Calculated properties

At the r²SCAN level, La2RhPt3Zn4 (space group P-4m2) shows a CIELAB lightness of 77, a CIELAB red-green coordinate a* of 1, a colour coordinate b* of 1 and a CIELAB chroma C* of 1.